Crystal & Space group & Functional & Result \\
\hline
CsSbCl6 & R-3 & DFT (r2SCAN) & mass density 3.15 g/cm3; energy relative to the most stable decomposition products 14 meV/atom; crystal binding energy relative to isolated atoms 2.68 eV/atom \\
Co2TeO6 & P21/c & r2SCAN+U+rVV10 & total magnetic moment per atom 0.00 Bohr magnetons per atom \\
Ba2SbI & Fd-3m & hybrid DFT (HSE06) & calculated band gap Eg 1.50 eV \\
lanthanum nickel manganese oxide (LaNi3Mn4O12) & Im-3 & DFT (r2SCAN) & total magnetic moment per atom 0.35 Bohr magnetons per atom \\